First-principles data

Formula  Space group  System  Theory  Phonon frequency below which 50% of the heat is carried for a grain size of 100 nm [1/cm]  Phonon frequency below which 90% of the heat is carried for a grain size of 100 nm [1/cm]
Zn3Al2Te6  R3, No. 146  at 300 K  r²SCAN+rVV10  39  80